Calculated properties

At the r2SCAN level, LaTiO2N (Ima2) shows a mean electron effective mass of 0.96 electron masses.
At the r2SCAN+rVV10 level, cubic ordered TlI0.75Br0.25 (Im-3m, No. 229) shows a mean electron effective mass of 0.36 electron masses.